PBEsol gives GaAs in I-4m2 (under +3% of biaxial strain in the (001) plane) (remark: doubtful) a lattice constant c of 5.497 Å.
r²SCAN+D3(BJ) predicts that a neutral tellurium-site vacancy (V_Te) in PtSeTe in P3m1, No. 156 (pure-element reservoirs, 27-atom supercell) has a formation energy of 2.3 eV.